Computed values

Q: What does DFT-r2SCAN give for SmNi3Ge3 (I4/mmm, #139)?
A: The energy of formation is -0.54 eV/atom.

Task: estimate the DFT-r2SCAN result for ordered K0.5Na0.5TaO3 (R3, #146).
Answer: energy of formation -2.90 eV/atom

Q: What does DFT-r2SCAN give for ordered Zr0.2Ti0.8N (R-3m, #166)?
A: The energy of formation is -1.91 eV/atom.

Q: What does r2SCAN+U+rVV10 give for Ca2CuO2I2 (P4/mnc, #128)?
A: The energy of formation is -1.99 eV/atom.